Simulation summary

According to SCAN, CuSi (space group F-43m) has a calculated band gap E$_g$ of 0.00 eV.
According to DFT-PBEsol, HfPdNiAl (space group F-43m) has a reflectance at 589 nm of 40.80 %, a refractive index at 589 nm of 3.150, an extinction coefficient k at 589 nm of 2.016, a refractive index at 193 nm of 1.736 and an extinction coefficient k at 193 nm of 2.460.
According to HISS, tetragonal Ga3Zn4MnY2 (space group P-4m2, No. 115) has a V/N of 18.5 Å3/atom.
According to CHGNet 0.3.0 (machine-learned potential), SrCuO2 (space group Cmcm) (-2.4% uniaxial strain along [001]) has a strain energy of 3.269 meV per atom and an applied uniaxial stress (σ > 0 for tension) of -3.067 GPa.
At the HSE06+D3 level, C$_{10}$H$_{22}$Cl$_4$Se$_2$Sn (space group C2/c, #15) (pressure: 1 GPa) shows a maximum first-shell bond length around chlorine of 3.280 Å and a volume change of -8.943 %.
According to MACE-MPA-0 (machine-learned potential), Al$_5$PtNiCo$_2$Ru (space group Amm2, #38) has a V/N of 12.8 Å3/atom.
At the DFT-PBEsol level, BiNdO$_2$Te (space group P2$_1$/m, #11) shows a V/N of 21.6 Å3/atom.
According to DFT (r2SCAN), AlGa$_6$N$_3$Sb$_4$ (space group R3m, #160) has a ΔH$_f$ of 0.10 eV per atom.